When polar orthorhombic (Pca21) Hf0.5Zr0.5O2 with Ga on 6.25% of the cation sites and compensating vacancies on 1.56% of the O sites ((111) film at 0% biaxial strain, one quasi-random Hf15Zr15Ga2O63 cell, uniform polarization reversal with oxygen crossing the cation planes, through Pbcm) is calculated with r²SCAN+rVV10, the cell volume per cation at the saddle point is 32.72 Å^3 and the calculated VBM–CBM gap (at the transition state) is 3.8 eV.

We ran PBEsol on Ce-doped polar orthorhombic ZrO2 (Pca2₁) with Ce on 6.25% of cation sites (stress-free, one quasi-random Zr30Ce2O64 cell, uniform polarization reversal with the polar and spacer layers swapping roles) (remark: not checked against measurements) and found that its switching barrier Eb is 30.6 meV per formula unit, its E_reversed − E_initial (dopants fixed in place) is 0.0 meV per formula unit and its switched charge density along c divided by two (Ps) is 51.5 μC/cm².

When the tetragonal (P42/nmc) phase of Hf0.5Zr0.5O2 doped with Al on 6.25% of cation sites, with 1.56% of the O sites vacant for charge compensation (clamped to the polar phase's (001) plane at -1% biaxial strain, in its own lowest orientation, one quasi-random Hf15Zr15Al2O63 cell) is calculated with r2SCAN (remark: the same calculation in r2SCAN+rVV10 missed its lab check; the tetragonal cell is distorted, and is tetragonal only on average; functionals disagree widely), the mean static dielectric constant at fixed strain is 35.0, the ε⊥ at constant strain (4-fold axis in-plane) is 44.9, the smallest principal component of the clamped static dielectric tensor is 18.4, the intermediate principal static κ at fixed strain is 41.3 and the largest principal static dielectric constant at fixed strain is 45.2.

We ran HISS on fluorine at the oxygen position in monoclinic hafnium oxide (on the O site with 3 Hf neighbours at a mean 2.08 Å, net spin 0 μB at charge +1 and 1 μB at charge 0) (remark: this method missed its lab check) and found that its E(0/+) - E_VBM is 6.30 eV and its E_CBM - E(0/+) is 0.28 eV.

We ran r²SCAN+rVV10 on the etch step ClF3(g) → ClF2 (near the surface, with no covalent bond to it) + F (held as an anion, near the surface but with no covalent bond to it), with none of the surface's bonds parted (the first reaction of ClF3 near the Si-N back bond (to *NH) of (*N)2(*NH)SiF) on β-Si3N4(0001) surface with 6.0 NH2 and 6.0 NH groups per nm² (1.50 nm² cell) and found that its zero-point energy contribution to the adsorption energy prior to reaction is 0.01 eV and its ZPVE correction to ΔE_rxn (product relative to separated reactants) is -0.04 eV.

We ran B3LYP-D4/C-PCM on the second transition state in the aqueous cleavage of the Si-C bond of Si(OH)3-CH2SiH3 (a cluster model of SiC or SiCO) by water (helped by NH3) (3 further explicit waters, etchant at 1 mol/L, associative path; at this point: Si-C breaks and H transfer) and found that its interatomic distance r(Si-C) for the bond to the departing group is 2.823 Å and its absolute value of the imaginary frequency is 208 cm⁻¹.

When breakdown of HCOOH* into HCO* and OH* on an Mo(110) surface carrying a preadsorbed Cl layer of 5.3 atoms per nm² (1.12 nm² cell) is calculated with rev-vdW-DF2 (remark: this method missed its lab check on clean surfaces' barriers; the layer rearranges into a higher form than its reference, and a lower one may exist), the ETS − EIS, with the adsorbed reactant as initial state is 0.28 eV, the reverse activation barrier from the separately adsorbed products is 1.68 eV and the transition-state energy relative to that on the clean surface, both referenced to the gas phase is 0.70 eV.

When an isolated neutral Rh–Bi atom pair (lowest electronic state found, the interaction energy over the bare nuclei's repulsion) is calculated with scalar-relativistic r²SCAN (remark: not checked against measurements), the screening function of the repulsive pair potential at 0.4 Å is 0.0618, the screening function of the repulsive pair potential at 0.45 Å is 0.0487, the screening function of the repulsive pair potential at 0.5 Å is 0.0391, the screening function of the repulsive pair potential at 0.6 Å is 0.0262, the screening function of the repulsive pair potential at 0.7 Å is 0.0178 and the screening function of the repulsive pair potential at 0.8 Å is 0.0120.

We ran ωB97M-V/SMD//B3LYP-D4 on the GeF3-GeH3 + H2O2 reaction in water (Ge–Ge bond oxidation, Ge cluster model) (3 further explicit waters, etchant at 1 mol/L, multistep oxidation) (remark: this method missed its lab check; B3LYP-D4 and ωB97M-V disagree, so the saddle may be misplaced; ωB97M-V's barriers for Ge and SiGe are far above those from measured etch rates) and found that its Gibbs free energy barrier at 25 °C (largest rise from the reactants or any preceding minimum) is 88.1 kJ/mol, its log₁₀(k_TST/s⁻¹) per bond (25 °C, [etchant] = 1 M) is -2.6 and its log10 of the bimolecular Eyring rate constant per bond (L mol⁻¹ s⁻¹, 25 °C, dilute limit) is -2.6.

When wurtzite AlN alloyed with Zn and Zr at 8.33% and 8.33% of the cation sites, respectively ((0001) film at -2% biaxial strain, one quasi-random Al40Zn4Zr4N48 cell) is calculated with r²SCAN+rVV10, the effective coordination of N atoms is 3.9 and the mean bond length at N sites is 1.895 Å.

We ran r²SCAN+rVV10 on the reaction Hf(NEtMe)4 → Hf(NEtMe)3* + NEtMe* (dissociative adsorption) on pristine wurtzite ZnO(10-10) (1.34 nm² cell) (remark: this method missed its lab check on barriers; a higher saddle may lie on the way; a lower path may exist; crowded by its periodic images; other bonds change too; the saddle covers only a later part of the step) and found that its forward reaction barrier from the adsorbed state is 0.58 eV, its TS energy vs. separated reactants is -3.35 eV and its reverse barrier relative to an intermediate state is 0.49 eV.

We ran RPBE//r²SCAN+rVV10 on the reaction SiH4(g) → SiH3* + H* (dissociative adsorption; SiH3 goes to the P atom and H to the In atom) at two bonded surface atoms (bare In and bare P) on adsorbate-free InP(110) (1.47 nm² cell) (remark: r2SCAN+rVV10 missed its lab check on barriers) and found that its barrier height ΔE‡ referenced to the adsorbed reactant state is 1.16 eV, its energy of the transition state with respect to the infinitely separated reactants is 1.26 eV, its reverse barrier height is 1.34 eV and its overall energy barrier (largest rise from any state to a subsequent one) is 1.26 eV.

When SiCl4 adsorbed on Ni-terminated δ-Ni2Si(100) (axes b < a < c) is calculated with r²SCAN+rVV10//rev-vdW-DF2 (remark: the same calculation in rev-vdW-DF2 missed its lab check), the surface binding energy of the adsorbate, Eb (negative if bound) is -1.14 eV and the formation energy E_f with respect to gaseous HCl, SiH4 and H2 is -4.47 eV.

When one He atom in a-SiBCN containing 8 at.% H (Si28B24N54C8H10 cell) (at one cell's lowest site, centred 3.25 Å from the nearest atom of the undisturbed glass, closest contact He to N 3.25 Å, at rest) is calculated with r²SCAN+rVV10 (remark: the glass is a bond-switching model), the harmonic vibrational frequency of the guest's highest mode with the glass atoms frozen is 110 cm⁻¹ and the 2nd highest guest harmonic frequency in the frozen-host approximation is 80 cm⁻¹.

When an Fe atom inserted into amorphous SiO2 (charge +3, mean over cells' lowest sites) is calculated with r2SCAN (remark: a learned potential made the glass), the QTAIM charge of Fe is 1.85 e and the N↑ − N↓ is 5 μB.

When the 5-cation-layer free-standing (010) slab of C2/m θ-Al2O3 (indexed on a 11.8 × 2.9 × 5.6 Å cell, bare) is calculated with one-shot HSE06 on r²SCAN+rVV10 orbitals and geometries (remark: this method missed its lab check; it may have no barrier to the lower form; only metastable; the k-mesh can miss a band edge), the E_vac − E_VBM(bulk) on the side with the higher vacuum level is 9.16 eV and the E_vac − E_VBM(bulk) on the side with the lower vacuum level is 8.23 eV.

When SiF4 adsorbed on monolayer WSe2 (freestanding) (coverage 0.66 per nm², intact) is calculated with ωB97M-V//r²SCAN+rVV10 (remark: not checked against measurements), the adsorption energy, negative when adsorption is favourable is -0.26 eV.

We ran PBE0-D3(BJ)//ωB97X-D3(BJ) on the gas-phase dissociative electron attachment e⁻ + InMe2(NSi2H6) → InMe(NSi2H6)⁻ + CH3 (remark: not checked against measurements) and found that its thermodynamic energy threshold E_thr at 0 K is 0.55 eV.

We ran HSE06 on r²SCAN geometries on a Zn atom (bonded to 3 O; to 4 O without the defect; 2.37 Å from the defect) at an O vacancy (charge +2; the missing O was bonded to 1 Ga and 3 Zn; nearest metals Ga at 2.1 Å, Zn at 2.4 Å, Zn at 2.4 Å, Zn at 2.6 Å and Zn at 2.9 Å) in non-crystalline In–Ga–Zn oxide with [In]:[Ga]:[Zn] = 1:3:6 (remark: such values missed their lab check; a learned potential made the glass; includes a lasting rearrangement of the glass) and found that its electric quadrupole interaction constant C_Q(⁶⁷Zn) is 57.1 MHz.

We ran ωB97M-V/SMD//B3LYP-D4 with no outer waters and a literature proton hydration energy on the electrode reaction [VCl2(H2O)4]⁺ + e⁻ = [VCl2(H2O)4] in aqueous solution (remark: this method missed its lab check; the method's mean absolute error on like measurements is 0.49 V) and found that its E°_red (vs. SHE) is 0.33 V.

We ran r²SCAN+rVV10 on HF on TiN(111) terminated by a complete O layer in the following N positions, with H on one third of the O (coverage 1.08 per nm², intact) (remark: an idealized termination) and found that its adsorbate net charge from Bader analysis is -0.05 e and its change in surface work function due to the adsorbate is 0.72 eV.

When gaseous Ta(SH)⁻ (anion of: (sulfanyl)tantalum) is calculated with ωB97M-V//ωB97X-D3(BJ), the GS spin multiplicity is 4.

When an ordered monolayer of the thiol C12H10S (R-SH → RS* + ½ H2, R = biphenyl-4-yl) on bare Pt(111) (5 molecules per nm², 2 per cell) is calculated with optB88-vdW on rev-vdW-DF2 geometries (remark: not checked against measurements), the per-molecule reaction energy ΔEr (from the uncoated surface and gaseous reactant, ΔEr < 0 favorable) is -1.86 eV.

We ran HSE06 + Boltzmann transport with a constant mean free path on CsCl-type TiRh (r2SCAN structure) (remark: the same calculation in r2SCAN missed its lab check; the lattice has imaginary phonons at 295 K in one or more functionals) and found that its low-field Hall coefficient R0 at T = 295 K is -0.884 ×10⁻¹⁰ m³/C.